r2SCAN+rVV10 predicts that a random alloy of CuAl0.375Ga0.625Te2 in I-42d has a ΔH_mix of 0.5 meV/atom, a ΔH_mix/[x(1 − x)] of 0.008 eV per shared site, a volumetric mass density of 5.74 g/cm^3 and a relative excess volume V^E/V_Vegard of 0.0 %.
r2SCAN meta-GGA gives a random alloy of CuIn0.5Ga0.5Se2 in I-42d a ΔH_mix of 5.2 meV/atom, a ΔH_mix/[x(1 − x)] of 0.083 eV per shared site, a volumetric mass density of 5.62 g/cm^3 and a relative excess volume V^E/V_Vegard of 0.0 %.
r2SCAN meta-GGA gives the random-alloy phase of Au0.508Cu0.492 in Fm-3m a ΔH_mix of -5.4 meV/atom, a ΔH_mix/[x(1 − x)] of -0.022 eV per shared site, a volumetric mass density of 14.77 g/cm^3 and a relative excess volume V^E/V_Vegard of 3.1 %.
r2SCAN+U gives the random-alloy phase of LaGa0.625Ti0.375O3 in Pnma a ΔH_mix of 6.2 meV/atom, a ΔH_mix/[x(1 − x)] of 0.133 eV per shared site, a volumetric mass density of 6.79 g/cm^3 and a relative excess volume V^E/V_Vegard of 0.3 %.
r2SCAN meta-GGA predicts that the random-alloy phase of Mn0.25Fe0.75Pd in P4/mmm has a ΔH_mix of 40.7 meV/atom, a ΔH_mix/[x(1 − x)] of 0.434 eV per shared site, a net magnetic spin moment μ_spin of 1.88 Bohr magnetons per atom, a volumetric mass density of 9.58 g/cm^3 and a relative excess volume V^E/V_Vegard of 0.7 %.
r2SCAN+rVV10 gives the random-alloy phase of MoTe0.5Se1.5 in P63/mmc a ΔH_mix of 11.2 meV/atom, a ΔH_mix/[x(1 − x)] of 0.089 eV per shared site, a volumetric mass density of 6.97 g/cm^3 and a relative excess volume V^E/V_Vegard of 1.1 %.
r2SCAN+rVV10 predicts that the random-alloy phase of Ge0.378Pb0.622Se in Fm-3m (remark: The cell didn't keep the structure that is given, since the atoms of one kind of site moved 0.12 Å together, so its values are those of a distorted form) has a ΔH_mix of 20.0 meV/atom, a ΔH_mix/[x(1 − x)] of 0.171 eV per shared site, a volumetric mass density of 7.18 g/cm^3 and a relative excess volume V^E/V_Vegard of 4.2 %.
r2SCAN meta-GGA gives the random-alloy phase of Zn0.767Hf0.233Rh in Pm-3m a ΔH_mix of -133.8 meV/atom, a ΔH_mix/[x(1 − x)] of -1.496 eV per shared site, a volumetric mass density of 11.43 g/cm^3 and a relative excess volume V^E/V_Vegard of -0.1 %.
r2SCAN+U predicts that a random alloy of Fe0.5Al0.5BO3 in R-3c has a ΔH_mix of 9.5 meV/atom, a ΔH_mix/[x(1 − x)] of 0.189 eV per shared site, a net magnetic spin moment μ_spin of 0.00 Bohr magnetons per atom, a volumetric mass density of 3.93 g/cm^3 and a relative excess volume V^E/V_Vegard of 0.2 %.
r2SCAN meta-GGA gives a random alloy of AuAl0.476Ga1.524 in Fm-3m a ΔH_mix of 6.7 meV/atom, a ΔH_mix/[x(1 − x)] of 0.055 eV per shared site, a volumetric mass density of 9.43 g/cm^3 and a relative excess volume V^E/V_Vegard of -0.8 %.
r2SCAN+rVV10 gives the random-alloy phase of In2.5Ga4.5Te10 in R32 a ΔH_mix of 4.9 meV/atom, a ΔH_mix/[x(1 − x)] of 0.051 eV per shared site, a volumetric mass density of 5.51 g/cm^3 and a relative excess volume V^E/V_Vegard of 0.4 %.
r2SCAN meta-GGA gives the random-alloy phase of Hf0.5Zr1.5Si in I4/mcm a ΔH_mix of 2.3 meV/atom, a ΔH_mix/[x(1 − x)] of 0.019 eV per shared site, a volumetric mass density of 7.34 g/cm^3 and a relative excess volume V^E/V_Vegard of 0.0 %.
r2SCAN meta-GGA predicts that a random alloy of Co0.233Rh0.767Al in Pm-3m has a ΔH_mix of 9.5 meV/atom, a ΔH_mix/[x(1 − x)] of 0.106 eV per shared site, a volumetric mass density of 7.72 g/cm^3 and a relative excess volume V^E/V_Vegard of 0.8 %.
r2SCAN meta-GGA predicts that the random-alloy phase of C0.073Ge0.927 in Fd-3m has a ΔH_mix of 163.1 meV/atom, a ΔH_mix/[x(1 − x)] of 2.419 eV per shared site, a volumetric mass density of 5.37 g/cm^3 and a relative excess volume V^E/V_Vegard of 0.4 %.
r2SCAN+rVV10 predicts that the random-alloy phase of W0.381Zr0.619S2 in P-3m1 has a ΔH_mix of 36.1 meV/atom, a ΔH_mix/[x(1 − x)] of 0.459 eV per shared site, a net magnetic spin moment μ_spin of 0.06 Bohr magnetons per atom, a volumetric mass density of 5.01 g/cm^3 and a relative excess volume V^E/V_Vegard of 0.3 %.
r2SCAN meta-GGA predicts that a random alloy of Nb2Ga0.75Sn0.25C in P63/mmc has a ΔH_mix of -0.9 meV/atom, a ΔH_mix/[x(1 − x)] of -0.020 eV per shared site, a volumetric mass density of 7.85 g/cm^3 and a relative excess volume V^E/V_Vegard of -0.1 %.